individual Sn adatom at the Pd(111) B-step with triangular microfacets by transition-state theory on RPBE with PBEsol's prefactor (remark: the same calculation in r2SCAN+rVV10 missed its lab check on barriers; the slab's magnetism may be an artefact) → hop frequency per pathway for crossing the descending step at 25 °C 120 s⁻¹, hop frequency per pathway for crossing the descending step at 100 °C 13000 s⁻¹, hop frequency per pathway for crossing the descending step at 250 °C 2.8e+06 s⁻¹, hop frequency per pathway for crossing the descending step at 400 °C 5.4e+07 s⁻¹
single Ti atom adsorbed at an A-type, square-microfaceted step of Rh(111) by transition-state theory on PBEsol (remark: the same calculation in r2SCAN+rVV10 missed its lab check on barriers) → hop frequency per pathway for crossing the descending step at 25 °C 0.46 s⁻¹, hop frequency per pathway for crossing the descending step at 100 °C 170 s⁻¹, hop frequency per pathway for crossing the descending step at 250 °C 140000 s⁻¹, hop frequency per pathway for crossing the descending step at 400 °C 5.8e+06 s⁻¹
single Ta atom adsorbed at an A-type, square-microfaceted step of Cu(111) by transition-state theory on RPBE with r²SCAN+rVV10's prefactor (remark: the same calculation in r2SCAN+rVV10 missed its lab check on barriers; the adatom is metastable, as it's lower once it enters or rearranges the surface; functionals disagree on its spin) → hop frequency per pathway for crossing the descending step at 25 °C 1.9e-05 s⁻¹, hop frequency per pathway for crossing the descending step at 100 °C 0.053 s⁻¹, hop frequency per pathway for crossing the descending step at 250 °C 430 s⁻¹, hop frequency per pathway for crossing the descending step at 400 °C 64000 s⁻¹
a single Bi adatom at an A step (with a square microfacet) of Ru(0001) by transition-state theory on r²SCAN+rVV10 with PBEsol's prefactor (remark: this method missed its lab check on barriers; the slab's magnetism may be an artefact) → hop frequency per pathway for crossing the descending step at 25 °C 30000 s⁻¹, hop frequency per pathway for crossing the descending step at 100 °C 970000 s⁻¹, hop frequency per pathway for crossing the descending step at 250 °C 5.1e+07 s⁻¹, hop frequency per pathway for crossing the descending step at 400 °C 4.6e+08 s⁻¹
Bi monomer at a close-packed step on Al(100) by transition-state theory on PBEsol with r²SCAN+rVV10's prefactor (remark: the same calculation in r2SCAN+rVV10 missed its lab check on barriers) → hop frequency per pathway for crossing the descending step at 25 °C 0.0028 s⁻¹, hop frequency per pathway for crossing the descending step at 100 °C 2.5 s⁻¹, hop frequency per pathway for crossing the descending step at 250 °C 5700 s⁻¹, hop frequency per pathway for crossing the descending step at 400 °C 420000 s⁻¹
a single Pt adatom at a close-packed step of Au(100) by transition-state theory on r²SCAN+rVV10 (remark: this method missed its lab check on barriers; the search for paths was incomplete; the adatom is metastable, as it's lower once it enters or rearranges the surface; a saddle lies slightly off the traced path) → hop frequency per pathway for crossing the descending step at 25 °C 3.3e-14 s⁻¹, hop frequency per pathway for crossing the descending step at 100 °C 5.2e-09 s⁻¹, hop frequency per pathway for crossing the descending step at 250 °C 0.0044 s⁻¹, hop frequency per pathway for crossing the descending step at 400 °C 8.5 s⁻¹